Computed values

compound & symmetry & case & theory & remark & result \\
\hline
AlN (aluminum nitride) & - & Fe atom occupying an Al lattice site, charge 0, spin 5/2, about C3v symmetry, nucleus: N with 3 Al at 1.88 Å and 1 Fe at 1.97 Å, 1.97 Å from the atom with the most spin & PBEsol on HSE06 geometries & - & ¹⁴N isotropic hyperfine coupling constant 3.42 MHz; ¹⁴N dipolar HFCC A$_{dip}$ (A∥ = A$_{iso}$ + 2A_dip) 0.87 MHz; ¹⁴N NQCC 0.36 MHz; integrated spin magnetization in the atom's Voronoi volume 0.212 electrons \\
α-alumina & R$\bar{3}$c & complex formed by a N atom occupying an O lattice site and a Hf atom occupying an Al lattice site, charge -1, spin 1/2, about C1 symmetry, nucleus: N with 3 Al at 1.82 to 1.92 Å and 1 Hf at 2.05 Å, part of the defect, 2.05 Å from the atom with the most spin & PBEsol on HSE06 geometries & - & ¹⁴N isotropic hyperfine coupling constant 1.15 MHz; ¹⁴N dipolar HFCC A$_{dip}$ (A∥ = A$_{iso}$ + 2A_dip) 0.24 MHz; ¹⁴N NQCC -1.27 MHz; integrated spin magnetization in the atom's Voronoi volume 0.001 electrons \\
BN & F-43m & Mg on B's site, charge 0, spin 1/2, about C3v symmetry, nucleus: N with 3 B at 1.50 to 1.51 Å and 1 Mg at 1.82 Å, 3.02 Å from the atom with the most spin, mean of 3 alike & r2SCAN on HSE06 geometries & in a test radical the isotropic part was over 25% off the all-electron value & ¹⁴N isotropic hyperfine coupling constant 1.43 MHz; ¹⁴N dipolar HFCC A$_{dip}$ (A∥ = A$_{iso}$ + 2A_dip) 1.99 MHz \\
wurtzite GaN & P63mc & Li on Ga's site next to Sc on Ga's site, charge 0, spin 1, about Cs symmetry, nucleus: N with 2 Ga at 1.89 Å, 1 Li at 1.94 Å and 1 Sc at 2.02 Å, 3.29 Å from the atom with the most spin & DD-PBE0 on HSE06 geometries & - & ¹⁴N isotropic hyperfine coupling constant 3.78 MHz; ¹⁴N dipolar HFCC A$_{dip}$ (A∥ = A$_{iso}$ + 2A_dip) 2.60 MHz; ¹⁴N NQCC 1.60 MHz; integrated spin magnetization in the atom's Voronoi volume 0.121 electrons \\
hexagonal lanthanum oxide & - & complex formed by a N atom occupying an O lattice site and a N atom occupying an O lattice site, charge +2, spin 1, on the O site with 6 La at a mean 2.73 Å and the O site with 4 La at a mean 2.39 Å, about Cs symmetry, nucleus: N with 1 N at 1.26 Å and 6 La at 2.69 to 3.08 Å, part of the defect and with the most spin & DFT-HSE06 & - & ¹⁴N isotropic hyperfine coupling constant 8.32 MHz; ¹⁴N dipolar HFCC A$_{dip}$ (A∥ = A$_{iso}$ + 2A_dip) -10.7 MHz; ¹⁴N NQCC 0.19 MHz; asymmetry of the EFG tensor 0.18; integrated spin magnetization in the atom's Voronoi volume 0.845 electrons; N$_{s}$↑ − N$_{s}$↓ in the atom's PAW sphere 0.015 electrons \\
beta-Si3N4 & P63/m & Mg on Si's site next to Si on N's site, charge -2, spin 1/2, on the N site with 3 Si at a mean 1.74 Å, about Cs symmetry, nucleus: N with 2 Si at 1.64 to 1.65 Å and 1 Mg at 1.89 Å, 3.68 Å from the atom with the most spin & r2SCAN on HSE06 geometries & in a test radical the isotropic part was over 25% off the all-electron value & ¹⁴N isotropic hyperfine coupling constant 5.25 MHz; ¹⁴N dipolar HFCC A$_{dip}$ (A∥ = A$_{iso}$ + 2A_dip) 0.77 MHz \\